CdZn$_{2}$PBr$_{3}$ [Pm, no. 6] by r²SCAN+rVV10 → shear modulus G 12.0 GPa, Young's modulus 31.7 GPa, Poisson ratio 0.32, ρ$_{calc}$ 4.52 g cm⁻³, bulk modulus B 28.3 GPa, elastic anisotropy index Aᵁ 1.8
KCePuS$_{4}$ [Imma, no. 74] by r²SCAN+rVV10 → maximum ρλ over the transport axes 375 ×10⁻¹⁶ Ω m², current spin polarization 100 %
SrInSi [P6$_{3}$/mmc, no. 194] by r²SCAN → reflectance dip wavelength 460 nm, reflectance at the dip 43 %
CuAu$_{2}$F$_{12}$ [C2/c, no. 15] by r²SCAN+U → saturation magnetization 0.060 T
Cd$_{3}$CoCl$_{8}$ [R$\bar{3}$m, no. 166] by r²SCAN+U+rVV10 shifted to the HSE06 gap → absorption threshold for vertical transitions at α = 1 μm⁻¹ 4.65 eV, calculated onset–gap separation (E$_{onset}$ − E$_{gap}$) 0.24 eV, absorption threshold for vertical transitions at α = 10 μm⁻¹ 6.01 eV, direct absorption coefficient at 589 nm 0.00 per μm, limiting efficiency of a 0.5-micrometre-thick solar cell based on the direct absorption spectrum 0.0 %
BaLaB$_{12}$ [Fm$\bar{3}$m, no. 225] by r²SCAN → B$_{0}$ 167 GPa
Li3Ce2YSe6 [C2/m] by r²SCAN → electric field gradient V$_{zz}$ at Y 0.50 ×10²¹ V/m², asymmetry parameter η of the Y EFG tensor 0.08
Hf$_{2}$IrPt [Cmcm, no. 63] by r²SCAN → mean Hf Bader volume 12.9 Å³, mean Ir Bader volume 25.1 Å³, mean Pt Bader volume 22.4 Å³
Sr$_{2}$Pt$_{3}$ZnAl$_{4}$ [P$\bar{4}$m2, no. 115] by r²SCAN → average Sr Bader charge 1.40 e, average Pt Bader charge -2.83 e, average Zn Bader charge -0.73 e, average Al Bader charge 1.61 e
C$_{15}$H$_{19}$ClN$_{2}$OS [P$\bar{1}$, no. 2] by r²SCAN+rVV10 → energy above hull (E$_{hull}$) 174 meV atom⁻¹, energy of cohesion 4.68 eV atom⁻¹, ρ$_{calc}$ 1.39 g cm⁻³
Ca$_{3}$Au$_{7}$Si$_{2}$ [P2/m, no. 10] by r²SCAN → interband imaginary permittivity ε″ at 3 eV 8.5, interband imaginary permittivity ε″ at 5 eV 5.8
Sc$_{4}$Ru$_{2}$ZnSn [R$\bar{3}$m, no. 166] by r²SCAN → B$_{0}$ 118 GPa
Sr$_{2}$In [Cmcm, no. 63] by r²SCAN → Sr 4d partial density of states at the Fermi level per eV per Sr atom 0.43, In 5s partial density of states at the Fermi level per eV per In atom 0.031, In 5p partial density of states at the Fermi level per eV per In atom 0.58
KMnBr2F [P4/mmm] by r²SCAN+U+rVV10 → electron DOS effective mass 0.38 m_0, 300 K effective density of conduction-band states N$_{C}$ 5.9e+18 cm^-3, energy separation to the next conduction band of the same spin 0.35 eV, m$_{h}$* 4.4 m_0, effective hole mass for density of states calculations 14 m_0, effective valence band density of states (300 K) 1.3e+21 cm^-3
Ba$_{6}$Bi$_{3}$O$_{2}$ [I4/mmm, no. 139] by r²SCAN+rVV10 → DOS at E$_{F}$ 0.54 per eV per atom
SnN$_{2}$F$_{2}$ [Cm, no. 8] by r²SCAN+rVV10 → electron occupation of the 2p subshell per fluorine atom 5.6, centre of gravity of the occupied F 2p states with respect to the top of the valence band -3.70 eV
C8H7KO2Se [P21/c] by r²SCAN+rVV10 shifted to the HSE06 gap → zero-frequency electronic refractive index 1.81, electronic dielectric constant 3.29, real refractive index (589 nm) 1.87, birefringence Δn at long wavelengths 0.108, birefringence Δn at 589 nm 0.118, Abbe number V$_{d}$ 19
Zr4PdCu3 [Cm] by r²SCAN → interband imaginary permittivity ε″ at 3 eV 13, interband imaginary permittivity ε″ at 5 eV 7.0
BaCaAu4Sn2 [R-3m] by r²SCAN → plasma frequency 4.06 eV, Fermi velocity v$_{F}$ (rms) 6.09 ×10⁵ m/s, bulk resistivity × electron mean free path 19.4 ×10⁻¹⁶ Ω m², lowest plasma frequency ω$_{p}$ 2.88 eV, largest principal value of ω$_{p}$ 4.54 eV, ρλ along the most favorable axis 16.0 ×10⁻¹⁶ Ω m²
TlFeCrF6 [Cc] by HSE06 → maximum absolute local magnetic moment on Fe (atomic-sphere integration) 3.50 Bohr magnetons, maximum absolute local magnetic moment on Cr (atomic-sphere integration) 2.43 Bohr magnetons
(NH$_{4}$)$_{2}$Mg$_{3}$(SO$_{4}$)$_{3}$(OH)$_{2}$·2H$_{2}$O [Cmc2$_{1}$, no. 36] by r²SCAN+rVV10 → electron occupation of the 2p subshell per nitrogen atom 4.2, centre of gravity of the occupied N 2p states with respect to the top of the valence band -7.07 eV, electron occupation of the 1s subshell per hydrogen atom 0.4, centre of gravity of the occupied H 1s states with respect to the top of the valence band -6.99 eV, electron occupation of the 3p subshell per sulfur atom 1.2, centre of gravity of the occupied S 3p states with respect to the top of the valence band -6.02 eV
LiLaPdSn [F-43m] by r²SCAN → calculated smallest direct gap including spin–orbit coupling (SOC) 0.72 eV
Sc$_{3}$Ni$_{4}$As$_{4}$ [Immm, no. 71] by r²SCAN → interband imaginary permittivity ε″ at 3 eV 14, interband imaginary permittivity ε″ at 5 eV 9.6
C$_{34}$H$_{42}$Cl$_{2}$N$_{2}$ [P$\bar{1}$, no. 2] by r²SCAN+rVV10 → effective mass of electrons 14.00 m_0
NaTl$_{2}$MnBr$_{6}$ [P$\bar{1}$, no. 2] by r²SCAN+U+rVV10 shifted to the HSE06 gap → calculated onset–gap separation (E$_{onset}$ − E$_{gap}$) 0.07 eV, absorption threshold for vertical transitions at α = 10 μm⁻¹ 1.26 eV, direct absorption coefficient at 589 nm 10 per μm, limiting efficiency of a 0.5-micrometre-thick solar cell based on the direct absorption spectrum 29.0 %
Fe$_{3}$Co$_{3}$Si$_{2}$ [Pmmm, no. 47] by r²SCAN → C$_{abs}$/V of a small sphere in water (400–700 nm) 13 μm²/μm³, C$_{abs}$/V of a small sphere in water (700–1350 nm) 5.2 μm²/μm³
CaCuCo2F8 [Cmmm] by r²SCAN+U → energy offset ΔE to the next same-spin valence band 0.29 eV
YMg4Ga2 [Cmmm] by r²SCAN → average Y Bader charge 1.62 e, average Mg Bader charge 0.97 e, average Ga Bader charge -2.58 e
MgPdAgAu [F$\bar{4}$3m, no. 216] by r²SCAN → density of states at the Fermi energy including spin-orbit interaction 0.32 per eV per atom
NaLi$_{4}$ReO$_{6}$ [C2/m, no. 12] by r²SCAN → E$_{f}$ -2.1 eV atom⁻¹
ordered ZnSe$_{0.2}$S$_{0.8}$ [I$\bar{4}$m2, no. 119] by GW (G0W0 from r²SCAN) → calculated direct band gap 3.36 eV, quasiparticle weight at the valence band maximum 0.79, quasiparticle weight at the conduction band minimum 0.81, calculated E$_{g}$^SOC 3.30 eV, calculated smallest direct gap including spin–orbit coupling (SOC) 3.30 eV
TlCuHg$_{2}$F$_{8}$ [P$\bar{1}$, no. 2] by HSE06 → calculated energy gap 0.7 eV